Q: What does r²SCAN+rVV10 give for Cl/Ag(111) with 4.6 Cl atoms nm⁻² adsorbed on the originally clean surface (in-plane supercell area: 0.86 nm2) (remark: this method missed its lab check on level shifts)?
A: The work function is 5.82 eV and the change in work function from the unmodified surface is 1.31 eV.

Q: What does transition-state theory on optB88-vdW//r²SCAN+rVV10 give for tetrakis(dimethylamido)zirconium adsorbed on a full inhibitor layer of aniline (bound by aniline → C6H6N* + ½ H2; 2.0 per nm²), less one molecule per cell, on bare W(110) slab (1.48 nm² periodic slab model) (remark: not checked against measurements; with estimated vibrations)?
A: The Arrhenius activation energy of molecular desorption (250 °C) is 2.43 eV, the log10 of the rate constant of molecular desorption in s⁻¹ (150 °C) is -4.9, the log10 of the rate constant of molecular desorption in s⁻¹ (250 °C) is 0.7 and the log10 of the rate constant of molecular desorption in s⁻¹ (350 °C) is 4.4.

Task: estimate the r²SCAN result for an Os interstitial defect (Osᵢ) in diamond cubic elemental silicon in Fd3̄m (most stable configuration of each charge state).
Answer: isotropic principal value of the elastic dipole (positive if it expands the crystal) (charge +2, Fermi level at the valence band top) 1.5 eV

Q: What does ωB97M-V//r²SCAN+rVV10 give for Hf(NEt2)4 adsorbed on amorphous SiO2 with 4.1 OH per nm² (coverage 0.34 per nm², reacted: HfC16H41N4 (with H from the surface, on O)) (remark: the same calculation in r2SCAN+rVV10 missed its lab check; one small patch, and a learned potential made the glass; the surface is metastable, as it has a lower form; other products may be lower)?
A: The reactive adsorption energy from the gas (negative if exothermic) is -2.54 eV.

Task: estimate the HSE06 on r²SCAN+rVV10 geometries result for the 180° domain wall on the (314̄0) plane in wurtzite ZnS (array of kinks spaced 3.5 cells apart on an IDB*, wall moves as the kinks move, -2% equibiaxial strain in the (0001) plane) (remark: not checked against measurements; small changes of the gap are unreliable).
Answer: calculated band gap (of a single domain, on the supercell's k-mesh) 3.36 eV, calculated band gap (with the walls, on the supercell's k-mesh) 3.41 eV, valence band edge relative to a single domain's 0.00 eV and conduction band edge relative to a single domain's 0.05 eV

Task: estimate the r²SCAN result for Co interstitial migration in Nb₄N₃ in I4/mmm (remark: not checked against measurements).
Answer: migration barrier (in all three dimensions) 3.60 eV and solution energy at the highest saddle (against bulk Co) 6.18 eV

Q: What does HSE06 ΔSCF on r²SCAN+rVV10 geometries give for a C atom (bonded to 2 H, C and In; one of 2 alike) of intact adsorbed InEt3 on bare a-InGaZnO₄ (adsorbed at a surface density of 0.86 × 10¹⁴ per cm²) (remark: not checked against measurements; one small patch, and a learned potential made the glass; at best metastable, as a reacted form is lower)?
A: The core-level C 1s binding-energy shift (relative to C bonded to 2 H, C and In in gaseous InEt3) is -0.09 eV.

Task: estimate the r²SCAN result for an O atom (bonded to 1 In, 1 Ga and 2 Zn; 3.18 Å from the defect) at an O vacancy (charge 0; the missing O was bonded to 2 In and 2 Zn; nearest metals In at 1.4 Å, Zn at 1.8 Å, Zn at 2.6 Å, In at 2.6 Å and Zn at 3.1 Å) in amorphous In-Ga-Zn-O (In:Ga:Zn = 5:1:3) (remark: not checked against measurements; a learned potential made the glass; with the core hole its sign may differ).
Answer: initial-state O 1s binding-energy shift (relative to its element's mean in the defect-free film) 0.26 eV and initial-state O 1s binding-energy shift (relative to the same atom without the defect) 0.09 eV

Task: estimate the transition-state theory on r²SCAN+rVV10 (no better than guessing on published processes) result for the initial uptake of bis(ethylcyclopentadienyl)ruthenium after the inhibitor trimethoxy(propyl)silane (100 Pa; a layer with a one-molecule gap in each cell wherever it stays) on bare Ru(0001) versus methylated amorphous SiO2 (a model of SiOCH), with 2.8 Si-CH3 and 1.4 OH per nm² (precursor at 10 Pa) (remark: this method missed its lab check on sticking probabilities; first steps on ideal surfaces, not a film's selectivity; one patch of a glass that a learned potential made; the slab may have a lower form; this approach missed its lab check on selectivity; uptake on SiOCH may be too high).
Answer: log10 of the uptake rate on Ru(0001) over that on SiOCH (250 °C) 18.6 and log10 of the uptake rate on Ru(0001) over that on SiOCH (350 °C) 15.6

Task: estimate the HSE result for N substituting for O, with F added, near the a-Al₂O₃/a-InGaZnO₄ interface (2.5 Å into the a-InGaZnO₄ from interface 1) (remark: one site in one model; a metastable level; the glass itself may hold the carrier; includes a wider rearrangement of the stack; an unsure charge correction; this method missed its lab check).
Answer: transition level above valence band of amorphous InGaZnO4 (0/-1) 1.79 eV

Task: estimate the optB88-vdW//rev-vdW-DF2 result for the reaction Ti(CH3CH(CH3)O)4(NH)* + H* → Ti(CH3CH(CH3)O)3(NH)* + CH3CH(CH3)OH* on N/Ti-terminated TiN(100) (remark: this method puts whole depositions too far uphill).
Answer: reaction energy (each species adsorbed separately) 0.42 eV

Q: What does GGA-PBEsol give for substitutional Ti_Al in the a-Al₂O₃-based stack between Mo(110) electrodes, O excess 6.2 nm⁻² (2.3 Å from the outer electrode plane, interface 1, nearest neighbours 5 O, 8.9×10¹³ per cm²) (remark: one site in one model; includes another atom's leaving its site)?
A: The number of Bader electrons that the electrode gains from the defect is 0.25 and the Bader charge of the Ti atom is 1.84 e.